{"compound": "NbNi₅", "space_group": "F-43m", "method": "MACE-MPA-0 (machine-learned potential)", "bulk modulus [GPa]": 234}
{"compound": "BeCd₂Te₂Se", "space_group": "Cm", "method": "PBEsol", "bulk modulus [GPa]": 47}
{"compound": "CrRh", "space_group": "Pm-3m", "method": "PBEsol", "bulk modulus [GPa]": 217}
{"compound": "RbBaHgBi", "space_group": "F-43m", "method": "PBEsol", "bulk modulus [GPa]": 23}